Calculated properties

When CO* dissociation to C* and O* on Ru(0001) at a precoverage of 9.8 CO nm⁻² (1.02 nm² cell) is calculated with optB88-vdW//rev-vdW-DF2 (remark: the same calculation in rev-vdW-DF2 missed its lab check on clean surfaces' barriers), the barrier height from the adsorbed reactant to the transition state is 2.54 eV, the reverse activation barrier from the separately adsorbed products is 2.03 eV, the transition-state energy relative to the gas-phase reactant is 0.88 eV and the TS energy shift, covered minus clean surface, gas-referenced is 0.74 eV. When the reaction Mo(NH)(PF3)3* → Mo(PF3)3* + NH* on Mo/N-terminated β-Mo2N(001) is calculated with RPBE//rev-vdW-DF2, the barrier height from the adsorbed reactant to the transition state is 0.42 eV. When the loss of one Cl atom from adsorbed SiH2Cl to the Co/Si-terminated CoSi(100) surface, leaving SiH2* and Cl* is calculated with r2SCAN+rVV10//rev-vdW-DF2 (remark: the same calculation in rev-vdW-DF2 missed its lab check; the slab's lower magnetic state isn't used), the barrier height from the adsorbed reactant to the transition state is 0.10 eV. We ran RPBE//rev-vdW-DF2 on the reaction Mo(C6H6)* → Mo(cyclo[CCHCHCHCHCH])* + H* on Mo(321) (remark: the barrier may be far too high, as the path may not begin at the reactant's lowest pose) and found that its barrier height from the adsorbed reactant to the transition state is 0.62 eV. We ran RPBE//rev-vdW-DF2 on the dissociation of SiCl3F* into SiCl3* and F* on Si-terminated hexagonal MoSi2(10-11) (remark: the reactant is unbound in this method, so this means little) and found that its barrier height from the adsorbed reactant to the transition state is 1.21 eV. When HF* → F* + H* on W(110) is calculated with optB88-vdW//rev-vdW-DF2 (remark: the same calculation in rev-vdW-DF2 missed its lab check), the barrier height from the adsorbed reactant to the transition state is 0.10 eV and the transition-state energy relative to the gas-phase reactant is -0.21 eV. When the reaction Al(CH3)2Cl* → Al(CH3)2* + Cl* on Al-terminated Al3Ta(110) is calculated with r2SCAN+rVV10//rev-vdW-DF2 (remark: the same calculation in rev-vdW-DF2 missed its lab check; the saddle is mainly another motion than the bond's breaking), the barrier height from the adsorbed reactant to the transition state is 0.62 eV and the transition-state energy relative to the gas-phase reactant is -1.07 eV. We ran rev-vdW-DF2 on IrO(CH2CHCHCH2)* dissociation to Ir(CH2CHCHCH2)* + O* at the (111) surface of iridium (remark: this method missed its lab check) and found that its barrier height from the adsorbed reactant to the transition state is 0.48 eV. When I atom transfer from adsorbed SiHI to the Si-terminated CoSi2(111) surface, leaving SiH* is calculated with r2SCAN+rVV10//rev-vdW-DF2 (remark: the same calculation in rev-vdW-DF2 missed its lab check), the barrier height from the adsorbed reactant to the transition state is 0.32 eV. We ran optB88-vdW//rev-vdW-DF2 on dissociation of adsorbed H2 into 2 adsorbed H atoms on Rh(211) (remark: the same calculation in rev-vdW-DF2 missed its lab check; it probably has a faster way to split) and found that its barrier height from the adsorbed reactant to the transition state is 0.03 eV and its transition-state energy relative to the gas-phase reactant is -0.50 eV. We ran RPBE//rev-vdW-DF2 on CH2CC* ⟶ CHCC* + H* at the Ni-terminated (100) facet of δ-phase Ni2Si (lattice constants b < a < c) and found that its barrier height from the adsorbed reactant to the transition state is 0.92 eV. When *Si3H8 decomposition to *SiH3SiH2 + *SiH3 over the Ni/Si-terminated (010) facet of NiSi (lattice constants b < a < c) is calculated with r2SCAN+rVV10//rev-vdW-DF2 (remark: the same calculation in rev-vdW-DF2 missed its lab check; an adsorbate has partly split), the barrier height from the adsorbed reactant to the transition state is 0.60 eV.